Simulation summary

Within DFT-r2SCAN, LiVRhTl (space group F-43m) (lattice parameters set to LiTaRhTl values) (remark: doubtful) is found to have a CBM effective mass of 0.70 m_e.
Within DFT-r2SCAN, Ti2Ag (space group I4/mmm) (ε_[001] = -1.5%, uniaxial) is found to have a volume of 17.0 A^3/atom.
CsSe3 (space group P-1) (ε_[001] = +0.8%, uniaxial) was studied in DFT-r2SCAN (remark: doubtful), where its directional harmonic mean hole mass ⟨1/mh*⟩⁻¹ equals 2.366 m_e.
La3CuN3 (space group P4/mmm) was studied in vdW-DF2, where its volume equals 19.1 A^3/atom.
Mn7Ru (space group Im-3m) was studied in MACE-MPA-0 (machine-learned potential) (remark: without LO-TO splitting), where its highest Γ-point phonon frequency equals 191 cm-1.
GdY2Zn6Al6 (space group Fmmm) was studied in DFT-PBEsol, where its bulk modulus B0 equals 89 GPa.
Within rev-vdW-DF2, Lu2CCl2 (space group R-3m) (+2% uniaxial strain along [1-100], other dimensions held) (remark: doubtful) is found to have a CBM effective mass of 0.48 m_e.
Within DFT-PBEsol, Ni3N (space group P6322) is found to have a bulk modulus B0 of 231 GPa.